DFT results

At the PBEsol level, the α-quartz GeO₂(0001) surface (11.4 Å thick film) shows a calculated E_g of 3.35 eV. Measurements on bulk GeO2 (hexagonal, quartz type, P3121) find a band gap of 6.6 eV.
According to PBE, Al3AsP2O12 (C2) has a cell volume per atom of 14.0 Å³ per atom.
According to PBEsol, a neutral N interstitial in Cu (Fm-3m) (27-atom cell) has a largest displacement magnitude among host-lattice atoms of 0.111 Å.
According to LAK, a neutral tin-on-germanium antisite defect in ordered Sn₀.₅Ge₀.₅ (F-43m, cubic) (supercell size: 32 atoms) has an electronic density of states near the Fermi level (within about 0.4 eV) of 0.036 states/eV per atom.